First-principles data

wurtzite indium phosphide [No. 186], -2.4% uniaxial strain along [11-20] by r2SCAN -> strain-induced change in total energy 4.452 meV atom⁻¹, stress along the uniaxial loading direction (positive for tension) -2.324 GPa
ordered Hg<sub>0.2</sub>Cd<sub>0.8</sub>S<sub>0.2</sub>Te<sub>0.8</sub> [No. 160], -0.8% biaxial strain in the (0001) plane by r2SCAN -> strain-induced change in total energy 0.980 meV atom⁻¹, mean in-plane stress σ<sub>∥</sub> (positive = tensile) -0.599 GPa